compound  case  method  remark  thermodynamic energy threshold E_thr at 0 K [eV]
gas-phase EI fragmentation SiH₃(NC₄H₈) + e⁻ → [SiH₂(NC₄H₈)]⁺ + H + 2e⁻  ligand: pyrrolidino  PBE0-D3(BJ)//ωB97X-D3(BJ)  not checked against measurements  9.80
SbO⁻ formation through loss of neutral OH in DEA to gaseous SbO(OH)  -  ωB97M-V//ωB97X-D3(BJ)  not checked against measurements  2.14
gas-phase ion-pair formation e⁻ + Mg(iPr)Cl → Mg(iPr)⁺ + Cl⁻ + e⁻  -  B2GP-PLYP-D3(BJ)//ωB97X-D3(BJ)  not checked against measurements  7.52
gas-phase dissociative electron attachment e⁻ + AlH2(NMe3) → AlH2⁻ + NMe3  -  r2SCAN-D4//ωB97X-D3(BJ)  not checked against measurements  0.30
O atom elimination from RuO₃F₂ upon gas-phase electron capture to leave the RuO₂F₂⁻ anion  -  B2GP-PLYP-D3(BJ)//ωB97X-D3(BJ)  not checked against measurements  -2.09
gas-phase ion-pair formation e⁻ + TeMeBr → TeMe⁺ + Br⁻ + e⁻  -  B2GP-PLYP-D3(BJ)//ωB97X-D3(BJ)  not checked against measurements  7.19
O atom elimination from MoO(NH₂) upon gas-phase electron capture to leave the Mo(NH₂)⁻ anion  -  ωB97M-V//ωB97X-D3(BJ)  not checked against measurements  5.81
gas-phase dissociative ionization e⁻ + CoCp(PH3) → Co(PH3) + Cp⁺ + 2 e⁻  -  ωB97M-V//ωB97X-D3(BJ)  not checked against measurements; a ground state's spin is unsure  12.27
gas-phase dissociative ionization e⁻ + BMe2I → BMeI⁺ + CH3 + 2 e⁻  -  r2SCAN-D4//ωB97X-D3(BJ)  not checked against measurements  10.71
the gas-phase dissociative electron attachment e⁻ + ReBr → Re + Br⁻  -  CCSD(T)//ωB97X-D3(BJ)  not checked against measurements; a ground state's spin is unsure  -0.75
dissociative electron ionisation of isolated La(OH) (products: La, OH⁺, 2 e⁻)  -  PBE0-D3(BJ)//ωB97X-D3(BJ)  not checked against measurements; an atom's spin-orbit lowering may be too small  18.16
gas-phase dissociative electron attachment e⁻ + Cu(CO)2 → Cu(CO)⁻ (as loosely held pieces) + CO  -  B2GP-PLYP-D3(BJ)//ωB97X-D3(BJ)  not checked against measurements; a ground state's spin is unsure  0.56
Br atom elimination from BBrI₂ upon gas-phase electron capture to leave the BI₂⁻ anion  -  ωB97M-V//ωB97X-D3(BJ)  not checked against measurements  2.23
gas-phase dissociative electron attachment e⁻ + SiMe2(OtBu) → SiMe2 + OtBu⁻  -  B2GP-PLYP-D3(BJ)//ωB97X-D3(BJ)  not checked against measurements  2.08
electron-impact fragmentation of MnOCl gas into the cation MnCl⁺ and the atomic anion O⁻  -  CCSD(T)//ωB97X-D3(BJ)  not checked against measurements  10.45
gas-phase DEA reaction VCl₂ + e⁻ → VCl + Cl⁻  -  B2GP-PLYP-D3(BJ)//ωB97X-D3(BJ)  not checked against measurements  1.28